r2SCAN + SOC predicts that Ga4HCl6 in #31 has an energy separation of the spin-split valence bands of 0.00 meV and a conduction-band spin splitting Δc of 26 meV.
r²SCAN gives ZnAlB in P3m1 a Drude plasma energy ħΩ_p of 6.64 eV, a root-mean-square Fermi velocity of 10.5 ×10⁵ m/s, a product of resistivity and mean free path of 13.0 ×10⁻¹⁶ Ω m², a plasma frequency along the direction where it is lowest of 4.98 eV, a maximum plasma frequency of 7.34 eV and a best-axis ρλ of 11.3 ×10⁻¹⁶ Ω m².